Calculated properties

Calculations on Pt2Cu3Ni3 [Fmmm] with hybrid DFT (HSE06) yield a N(E) within ~0.4 eV of EF of 0.293 states/eV per atom, a spin polarisation near the Fermi level of -28.78 % and a largest atomic spin magnetic moment of 1.112 Bohr magnetons. With r2SCAN+SOC, we obtain for Ag₄AlGa₃Zr₄ [Imm2, No. 44] a N(E) within ~0.4 eV of EF of 0.582 states/eV per atom. Calculations on AuCuY₁₀ [I4/mmm, No. 139] (same cell size and shape as La₁₀CuAu) with hybrid DFT (HSE06) yield a N(E) within ~0.4 eV of EF of 1.303 states/eV per atom. With DFT (LDA), we obtain for NiPd3Zn4As4 [P-43m] a N(E) within ~0.4 eV of EF of 0.313 states/eV per atom. With DFT (LDA), we obtain for Ge₂P₃Si [P-1, No. 2] a N(E) within ~0.4 eV of EF of 0.088 states/eV per atom and a mixing energy relative to SiP and GeP in the R-3m structure of 2.091 meV per atom. Calculations on La₆OSTe₄ [C2/m, No. 12] (at 8 gigapascals) with r2SCAN+D4 yield a N(E) within ~0.4 eV of EF of 0.502 states/eV per atom. Calculations on Au₅Cr [Cmmm, No. 65] (-2.25% biaxial strain in (001), no Poisson relaxation) with hybrid DFT (HSE06) yield a N(E) within ~0.4 eV of EF of 0.210 states/eV per atom and a largest atomic spin magnetic moment of 4.074 Bohr magnetons. With TM, we obtain for PdTi₂ [Fmmm, No. 69] a N(E) within ~0.4 eV of EF of 0.756 states/eV per atom. With DFT (PBEsol), we obtain for CoIn₄ [Ccce, No. 68] (same cell size and shape as CoSn₄) a N(E) within ~0.4 eV of EF of 0.806 states/eV per atom and a highest Γ-point phonon frequency of the simulation cell of 209.1 cm-1. With hybrid DFT (HSE06), we obtain for La₂Sc [Cmcm, No. 63] a N(E) within ~0.4 eV of EF of 1.381 states/eV per atom. Calculations on D022 VAl3 [I4/mmm] with WC yield a N(E) within ~0.4 eV of EF of 0.288 states/eV per atom. Calculations on AgAs₃Cu₂Sr₃ [R32, No. 155] with DFT (LDA) yield a N(E) within ~0.4 eV of EF of 0.227 states/eV per atom.